Crystal; System; Method; Remark; Result
second transition state in the aqueous oxidation of the Si-Si bond of SiH(OH)-Si on an edge of a ten-atom cage cut from silicon and capped with H, as on a (100) face (a cluster model of silicon) by H2O2 with HCl; "3 further explicit waters, etchant at 1 mol/L, its parts already together, multistep oxidation; at this point: Si-O forms, Si-Si breaks, O-O breaks and 2 H transfers"; ωB97M-V/SMD//B3LYP-D4; -; "Si(central)–Si(leaving) Wiberg index 0.80; IAO partial charge of the central Si 0.87 e; q_IAO(leaving Si) 0.01 e"
rutile stannic oxide; zinc–antimony complex (ZnSn–SbSn), charge 0, spin 1/2, about Cs symmetry, nucleus: Sn with 6 O at 2.06 to 2.08 Å, 4.8 Å from the atom with the most spin, mean of 2 alike; DD-PBE0 on HSE06 geometries; the isotropic part lacks core polarization; "a_iso(¹¹⁹Sn) 12.1 MHz; anisotropic part (A∥ − a)/2 of the ¹¹⁹Sn hyperfine interaction -0.79 MHz"